Calculated properties

Q: What does r²SCAN+rVV10 give for an isolated Au adatom on Ru(0001) under 3% biaxial compressive strain?
A: The distance to the nearest Ru atom (at its lowest site) is 2.67 Å, the height above the clean surface's outermost atom (at its lowest site) is 2.20 Å, the Bader charge (at its lowest site) is -0.24 e, the magnitude of its Hirshfeld spin moment (at its lowest site) is 0.00 μB and the energy in the hcp hollow less that in the fcc hollow is -0.004 eV.